Simulation summary

Crystal & Case & Theory & Binding energy (positive if they attract) (As_B(+2) + Si_B(+1) → As_B–Si_B(+3)) [eV] & Binding energy (positive if they attract) (As_B(+1) + Si_B(+1) → As_B–Si_B(+2)) [eV] & Binding energy (positive if they attract) (As_B(0) + Si_B(+1) → As_B–Si_B(+1)) [eV] & Binding energy (positive if they attract) (As_B(0) + Si_B(+1) + e⁻ → As_B–Si_B(0)) [eV] & Binding energy (positive if they attract) (As_B(0) + Si_B(+1) + 2 e⁻ → As_B–Si_B(-1)) [eV] \\
\hline
cubic BAs & As$_\text{B}$–Si$_\text{B}$ & HSE06 & -0.90 & -0.49 & -0.04 & 0.36 & 0.60 \\